Simulation summary

r²SCAN+rVV10 predicts that HfCl4 adsorbed on a full inhibitor layer of bis(dimethylamino)dimethylsilane (bound by SiMe2(NMe2)2 + H* → SiC4H12N* + C2H7N; 1.8 per nm²), less one molecule per cell, on amorphous Al2O3 with 7.2 OH per nm² (1.11 nm² cell) (remark: not checked against measurements; includes a rearrangement of the surface; one patch of a glass that a learned potential made; the slab has a lower form) has a molecular ΔE$_{ads}$ (negative for binding) of -2.67 eV.
DFT (r2SCAN) gives Zr$_{4}$NiP (P4/mcc, tetragonal) (cell and coordinates from the r²SCAN meta-GGA) a ⟨v$_{F}$⟩ of 2.82 ×10⁵ m/s.
DFT (r2SCAN) predicts that N at the Cu(111)/TaN(0001) coincidence interface with Ta-terminated WC-type TaN (most favourable interstitial site, a single solute atom per 0.66 nm², 4:3 in-plane cell ratio, misoriented by 30°, TaN strained -0.6%/-0.6%) (remark: not checked against measurements; an idealized interface, with no sites tried inside the TaN) has a segregation energy relative to an interstitial site in bulk Cu (negative = favorable segregation) of -2.77 eV.
harmonic transition-state theory on rev-vdW-DF2 gives cyclo[C(CH$_{2}$)CCHCHCH]* → cyclo[C(CH)CCHCHCH]* + H* on Al/Sc-terminated Al$_{3}$Sc(111) (remark: this method missed its lab check on barriers) a lg(k$_{fwd}$/s⁻¹) at 200 °C of 3.3, a lg(k$_{fwd}$/s⁻¹) at 300 °C of 5.1, a lg(k$_{fwd}$/s⁻¹) at 400 °C of 6.3 and a log10 of the reverse rate constant in s⁻¹ at 300 °C, per site at unit coverages of 4.2.
r²SCAN with spin–orbit coupling gives NiSi$_{2}$ (nickel disilicide) (Fm$\bar{3}$m, cubic) (remark: not checked against measurements) a ballistic conductance per unit area across the (001) plane of 0.508 ×10¹⁵ S/m², a ballistic conductance per unit area across the (110) plane of 0.538 ×10¹⁵ S/m², a ballistic conductance per unit area across the (111) plane of 0.571 ×10¹⁵ S/m² and an orientation-averaged ballistic conductance per unit area of 0.543 ×10¹⁵ S/m².
harmonic transition-state theory on optB88-vdW//rev-vdW-DF2 gives the reaction MoH2Cp2* → MoHCp2* + H* on Mo(110) precovered with 4.6 H per nm² (A = 1.75 nm²) (remark: the same calculation in rev-vdW-DF2 missed its lab check on clean surfaces' barriers; may be too fast, as any rise to the separated fragments isn't counted) a lg(k$_{fwd}$/s⁻¹) at 200 °C of 10.5, a lg(k$_{fwd}$/s⁻¹) at 300 °C of 11.0, a lg(k$_{fwd}$/s⁻¹) at 400 °C of 11.4 and a log10(reaction probability per collision from the gas) at 300 °C, site blocking by the layer ignored of 0.0.
RPBE predicts that the bcc Mo(001) / Al-terminated CsCl-type RuAl(001) junction (stacking listed from the bottom, up to 2.8% strain, close-packed rows aligned) (remark: the same calculation in r2SCAN missed its lab check; an idealized interface) has a work of adhesion of RuAl on Mo of 3.64 J m⁻².
HSE06 on r²SCAN geometries gives an O atom (bonded to 1 In and 3 Zn at 1.97 to 2.12 Å) in InGaZnO$_{4}$ quenched into the amorphous state at 270 K ps⁻¹ (defect-free, melt-quenched sample 7) (remark: such values missed their lab check; a learned potential made the glass) a ¹⁷O QCC (C_Q) of 1.94 MHz.
ωB97M-V//PBE0-D3(BJ) gives the gas-phase reaction MoCpMe(CO)3 + NH3 → MoCp(NH2)(CO)3 + CH4 (remark: not checked against measurements; the barrier from the reactants' complex may be much higher) an apparent enthalpy barrier of the single step at 298 K, relative to infinitely separated reactants of 233.9 kJ/mol, a single-step Gibbs energy of the transition state relative to separated reactants at 298 K and 1 bar of 274 kJ/mol, a single-step Gibbs energy of the transition state relative to separated reactants at 500 K and 1 bar of 303 kJ/mol and a single-step Gibbs energy of the transition state relative to separated reactants at 700 K and 1 bar of 330 kJ/mol.
rev-vdW-DF2//r²SCAN+rVV10 predicts that the reaction [C2H3O2]* + Ru(dmpd)2 → dmpd* + [C2H3O2]Ru(dmpd) (Ru(dmpd)2 = bis(2,4-dimethylpentadienyl)ruthenium) at a full inhibitor layer of acetic acid (bound by AcOH + OH* → C2H3O2* + H2O; 3.4 per nm²) on amorphous SiO$_{2}$ with 4.1×10¹⁴ OH/cm² (supercell area of 1.45 nm²) (remark: not checked against measurements; a higher saddle may lie on the way; from a constrained structure, not a true saddle; one patch of a glass that a learned potential made; the slab has a lower form) has a transition-state energy relative to the separated reactants of 2.97 eV and an energy barrier with respect to the adsorbed state of 3.65 eV.
r²SCAN+rVV10 predicts that La in place of Zr paired with a vacancy of O at the 180° domain wall on (010) in polar orthorhombic (Pca21) ZrO2 (with the tetragonal pattern reversed and the polar layers in register, which is locally Pbca, charge +1, defect at (0, 0, 0) and (-0.25, -0.25, -0.25) of the non-polar parent's cell, 3-fold O site, one defect per 54 Å² of wall, wall moving with oxygen crossing the cation plane) (remark: not checked against measurements) has an E$_{b}$ of the pristine domain wall (same wall area) of 0.656 eV.
r²SCAN+rVV10 with spin–orbit coupling predicts that an Pt atom at an interstitial site inside a suspended 1T-PtSe$_{2}$ monolayer (remark: the same atoms are lower as another defect; such values missed their lab check) has an ε(+1/0) − E$_{v}$ of 0.08 eV, an E$_{c}$ − ε(+1/0) of 1.31 eV, an absolute (+1/0) transition level (vacuum level = 0) of -5.67 eV, an ε(0/-1) − E$_{v}$ of 1.14 eV, an E$_{c}$ − ε(0/-1) of 0.26 eV and an absolute (0/-1) transition level (vacuum level = 0) of -4.62 eV.
r²SCAN+rVV10 gives an adsorbed Sn 5-mer on O-modified Ru(0001) (2×2 adlayer, θ = 1/4, hcp threefold sites) (without surface reaction) (remark: this method missed its lab check; the slab's magnetism may be an artefact) an energy of the heaped or upright form less the flat-lying form of 1.77 eV.
scalar-relativistic PBE0 predicts that the isolated neutral O–Os diatomic system (most stable electronic state found, E = 0 for the dissociated atoms) (remark: not checked against measurements) has an interaction energy ΔE$_{int}$ at 0.5 Å of 895.9 eV, an interaction energy ΔE$_{int}$ at 0.6 Å of 485.1 eV and an interaction energy ΔE$_{int}$ at 0.7 Å of 264.6 eV.
r²SCAN-D4//ωB97X-D3(BJ) predicts that gaseous MoF3(NH2)⁻ (quartet, anion of: amidotrifluoromolybdenum) (remark: the doublet is spin-contaminated, so the true gap may differ much) has a ΔE$_{el}$(quartet → doublet) of 0.30 eV.
PBEsol + Landauer transport gives the asymmetric 51.7° grain boundary (6 -8 5)/(2 0 -1) (Σ25) in fcc Ir (remark: the same calculation in r2SCAN missed its lab check) a specific resistance of 0.597 fΩ m², an average electron reflection coefficient, incident from the (6 $\bar{8}$ 5) grain of 53.2 %, an average electron reflection coefficient, incident from the (2 0 $\bar{1}$) grain of 55.8 % and an area-normalized Landauer conductance of 0.9130 ×10¹⁵ S/m².